DFT results

SevenNet-0 (machine-learned potential) gives Ba₉Ge₄O [I4/m] ([001] axis strained uniaxially by +1%) a mean atomic volume of 37.1 Å³/atom.

GGA-PBEsol predicts that IrLiSiZr [F4̄3m] has a calculated E_gap of 1.38 eV.

GW (G0W0@r2SCAN) gives ordered Mg₀.₆Cd₀.₂Hg₀.₂Se₀.₂Te₀.₈ [Cm] a calculated direct band gap of 2.299 eV.

r2SCAN-L gives ReTe2Cl12 [P-1] (+2.4% uniaxial strain along [001]) a magnetic moment of 0.20 μB per atom.

r2SCAN+SOC gives B₂Pt₃Y [P6/mmm] a mean atomic volume of 14.0 Å³/atom.

GGA-PBEsol predicts that LaAlS3 [R-3c] (remark: without LO-TO splitting) has a top zone-centre optical mode of 384 cm-1.

rVV10 predicts that C₂₂H₁₂S₂ [P2₁] (at p = 6 GPa) has a hole effective mass (harmonic mean over directions) of 1.657 m₀.

PBEsol+SOC gives trirutile O₆Ta₂V ((001)-plane biaxial strain: +3%) (remark: not the ground state) a maximum local spin moment of 2.332 μB and a maximum on-site orbital magnetic moment (absolute value) of 0.061 μB.

HSE predicts that ordered CuCNSe₀.₅S₀.₅ [Pm] has a calculated E_gap of 3.15 eV.

MS-B86bl gives Al₆MgSc [P4/mmm] ((001)-plane biaxial strain: +1%) a mean atomic volume of 17.9 Å³/atom.

MACE-MPA-0 (machine-learned potential) gives FeMnSn [Pnma] ((001)-plane biaxial strain: -1.2%) a mean atomic volume of 15.2 Å³/atom.

GGA-PBEsol predicts that Hf6SnBi2 [P-62m] (+3% uniaxial strain along [0001]) has an average DOS within approximately ±0.2 eV of the Fermi level of 0.375 states/eV per atom, a strain energy Es of 6.370 meV atom⁻¹ and an applied uniaxial stress (σ > 0 for tension) of 3.094 GPa.

rVV10 predicts that Br₅Lu₂ [P2₁/m] ([010] axis strained uniaxially by +3%) has a strain energy Es of 4.116 meV atom⁻¹ and an applied uniaxial stress (σ > 0 for tension) of 1.474 GPa.

GGA-PBEsol predicts that MgNiN [P4/mmm] has an incompressibility of 141 GPa.

r²SCAN gives CTi [P6̄m2] (remark: doubtful: the cell is unstable against strain in DFT) a stiffness matrix element C11 of 382.0 GPa, a stiffness matrix element C12 of 90.79 GPa, a stiffness matrix element C13 of 161.7 GPa, a stiffness matrix element C33 of 456.2 GPa and a stiffness matrix element C44 of -86.37 GPa.

LDA predicts that Ag₂Bi₂CuFeO₈ [P4̄] has an average DOS within approximately ±0.4 eV of the Fermi level of 0.411 states/eV per atom, a spin polarisation of the electronic states near the Fermi level of 20.88 % and a maximum local spin moment of 2.591 μB.